Computed values

Pt5CdSi in P4/mmm
functional: r2SCAN meta-GGA
mass density: 16.69 g/cm³
mean NN distance: 2.543 Å
lattice parameter along the a axis: 3.943 Å
unit-cell parameter c: 7.140 Å
mean Cd-site bond distance (CN = 12): 2.862 Å

Mg5Cd in Amm2
functional: r2SCAN meta-GGA
mass density: 2.950 g/cm³
mean NN distance: 3.118 Å
lattice parameter along the a axis: 5.091 Å
b: 3.175 Å
unit-cell parameter c: 16.30 Å
mean Cd-site bond distance (CN = 12): 3.131 Å

Y3Si in R-3m
functional: r2SCAN meta-GGA
mass density: 4.021 g/cm³
mean NN distance: 3.075 Å
lattice parameter along the a axis: 3.781 Å
unit-cell parameter c: 29.50 Å
mean Si-site bond distance (CN = 6): 2.840 Å

HgMnCl6 in C2/m
functional: r2SCAN+rVV10
mass density: 4.109 g/cm³
mean NN distance: 2.317 Å
lattice parameter along the a axis: 6.313 Å
b: 10.35 Å
unit-cell parameter c: 6.128 Å
conventional-cell β: 109.1 °

AlGaN2 in P3m1
functional: HSE06 hybrid DFT
mass density: 5.900 g/cm³
mean NN distance: 2.052 Å
lattice parameter along the a axis: 2.916 Å
unit-cell parameter c: 14.30 Å

Mo3Ga4 in Immm
functional: DFT (PBEsol)
mass density: 9.080 g/cm³
mean NN distance: 2.553 Å
lattice parameter along the a axis: 2.686 Å
b: 4.418 Å
unit-cell parameter c: 17.47 Å
average distance from the Mo site to its first coordination shell: 2.782 Å

ZrTaNi2Si4 in P4mm
functional: r2SCAN meta-GGA
mass density: 7.237 g/cm³
mean NN distance: 2.459 Å
lattice parameter along the a axis: 3.600 Å
unit-cell parameter c: 8.887 Å
mean Ta-site bond distance (CN = 12): 2.755 Å

PtMnO2 in R-3m
functional: r2SCAN meta-GGA
mass density: 10.10 g/cm³
mean NN distance: 2.001 Å
lattice parameter along the a axis: 2.972 Å
unit-cell parameter c: 18.18 Å
mean Mn-site bond distance (CN = 6): 2.000 Å

Nb5Si3 in P63/mcm
functional: r2SCAN meta-GGA
mass density: 7.035 g/cm³
mean NN distance: 2.608 Å
lattice parameter along the a axis: 7.552 Å
unit-cell parameter c: 5.246 Å
average distance from the Nb site to its first coordination shell: 2.946 Å
experimental value: density 7.05 g/cm³ (hexagonal, stabilized by carbon, nitrogen and boron), a = 7.53 Å (Mn5Si3 type, carbon-stabilised)

CdZn3Se4 in I-42m
functional: DFT (PBEsol)
mass density: 5.459 g/cm³
mean NN distance: 2.466 Å
lattice parameter along the a axis: 5.754 Å
unit-cell parameter c: 11.47 Å
mean Cd-site bond distance (CN = 4): 2.619 Å

LaCoSbS in R-3m
functional: r2SCAN meta-GGA
mass density: 5.969 g/cm³
mean NN distance: 2.583 Å
lattice parameter along the a axis: 4.390 Å
unit-cell parameter c: 35.17 Å
mean Co-site bond distance (CN = 4): 2.540 Å

PtReS4 in C2/m
functional: r2SCAN+rVV10
mass density: 7.710 g/cm³
mean NN distance: 2.388 Å
lattice parameter along the a axis: 12.01 Å
b: 3.344 Å
unit-cell parameter c: 6.279 Å
conventional-cell β: 119.5 °

NbCoNi2Al4 in P4/mmm
functional: r2SCAN meta-GGA
mass density: 5.987 g/cm³
mean NN distance: 2.530 Å
lattice parameter along the a axis: 3.984 Å
unit-cell parameter c: 6.589 Å
mean Nb-site bond distance (CN = 12): 2.744 Å

Pt6CuSb in P4/mmm, P4/mmm ordered phase, 33% dissimilar pairs
functional: r2SCAN meta-GGA
mass density: 18.16 g/cm³
mean NN distance: 2.746 Å

Cs2Cu2HfSe4 in C222
functional: r2SCAN meta-GGA
mass density: 5.692 g/cm³
mean NN distance: 2.775 Å
lattice parameter along the a axis: 5.954 Å
b: 14.60 Å
unit-cell parameter c: 5.957 Å
mean Cu-site bond distance (CN = 4): 2.513 Å

AgCu2Ru5 in Cm
functional: r2SCAN meta-GGA
mass density: 11.35 g/cm³
mean NN distance: 2.552 Å
lattice parameter along the a axis: 9.050 Å
b: 2.697 Å
unit-cell parameter c: 9.134 Å
conventional-cell β: 103.6 °

HfSnS4 in P-3m1
functional: r2SCAN+D3(BJ)
mass density: 5.187 g/cm³
mean NN distance: 2.555 Å
lattice parameter along the a axis: 3.646 Å
unit-cell parameter c: 47.33 Å
mean Sn-site bond distance (CN = 6): 2.565 Å

BiY2FeO6 in R3
functional: HSE06 hybrid DFT
remark: not the ground state
mass density: 6.453 g/cm³
mean NN distance: 2.117 Å
lattice parameter along the a axis: 5.629 Å
unit-cell parameter c: 15.15 Å
mean Y-site bond distance (CN = 6): 2.283 Å

CrAgTe4 in P2/m
functional: DFT (PBEsol)
mass density: 7.101 g/cm³
mean NN distance: 2.676 Å
lattice parameter along the a axis: 5.372 Å
b: 4.037 Å
unit-cell parameter c: 7.229 Å
conventional-cell β: 90.79 °

MnFe2Pt2Co5 in P4mm
functional: DFT (PBEsol)
mass density: 11.94 g/cm³
mean NN distance: 2.443 Å
lattice parameter along the a axis: 2.801 Å
unit-cell parameter c: 15.10 Å
mean Co-site bond distance (CN = 12): 2.591 Å

Cd2SeTe in P4/nmm
functional: rev-vdW-DF2
mass density: 6.953 g/cm³
mean NN distance: 2.842 Å
lattice parameter along the a axis: 4.170 Å
unit-cell parameter c: 11.85 Å
average distance from the Cd site to its first coordination shell: 2.949 Å

NiAgAl4 in P3m1
functional: r2SCAN meta-GGA
mass density: 5.122 g/cm³
mean NN distance: 2.625 Å
lattice parameter along the a axis: 2.835 Å
unit-cell parameter c: 12.78 Å
mean Ag-site bond distance (CN = 12): 2.826 Å

La2RhPt3Sn4 in P-4m2
functional: r2SCAN meta-GGA
mass density: 10.62 g/cm³
mean NN distance: 2.814 Å
lattice parameter along the a axis: 4.572 Å
unit-cell parameter c: 10.77 Å
average distance from the Sn site to its first coordination shell: 2.666 Å

C12H12Te4 in C2/m, at 4.5 GPa
functional: HSE06+D3
mass density: 3.575 g/cm³
mean NN distance: 1.268 Å
average distance from the Te site to its first coordination shell: 2.043 Å

DyRu2Pb2 in I4/mmm
functional: DFT (PBEsol)
mass density: 11.50 g/cm³
mean NN distance: 2.793 Å
lattice parameter along the a axis: 4.521 Å
unit-cell parameter c: 11.00 Å
mean Pb-site bond distance (CN = 5): 2.666 Å

NiFeCo6 in Cmmm
functional: DFT (PBEsol)
mass density: 9.245 g/cm³
mean NN distance: 2.441 Å
lattice parameter along the a axis: 4.931 Å
b: 13.89 Å
unit-cell parameter c: 2.456 Å
mean Ni-site bond distance (CN = 12): 2.466 Å

WTi2 in P-1
functional: r2SCAN meta-GGA
mass density: 9.408 g/cm³
mean NN distance: 2.682 Å
lattice parameter along the a axis: 2.807 Å
b: 5.348 Å
unit-cell parameter c: 6.940 Å
mean Ti-site bond distance (CN = 8): 2.801 Å

LiSbF6 in Fm-3m
functional: DFT (PBEsol)
mass density: 3.335 g/cm³
mean NN distance: 1.917 Å
lattice parameter along the a axis: 7.848 Å
mean Li-site bond distance (CN = 6): 2.022 Å

Ta4Ge3P in R-3m
functional: r2SCAN meta-GGA
mass density: 11.59 g/cm³
mean NN distance: 2.545 Å
lattice parameter along the a axis: 3.651 Å
unit-cell parameter c: 36.20 Å
mean Ge-site bond distance (CN = 6): 2.642 Å

Cr8Sn in I4/mmm
functional: DFT (PBEsol)
mass density: 8.012 g/cm³
mean NN distance: 2.344 Å
lattice parameter along the a axis: 7.309 Å
unit-cell parameter c: 4.149 Å
mean Cr-site bond distance (CN = 12): 2.605 Å

Ti4Se5S3 in Pm
functional: r2SCAN+D3(BJ)
mass density: 4.464 g/cm³
mean NN distance: 2.462 Å
lattice parameter along the a axis: 6.023 Å
b: 3.481 Å
unit-cell parameter c: 12.26 Å
conventional-cell β: 98.92 °

Ti3ZrBi2P2 in P-3m1, P3m1 ordered phase, 4% dissimilar pairs
functional: r2SCAN meta-GGA
mass density: 7.568 g/cm³
mean NN distance: 2.596 Å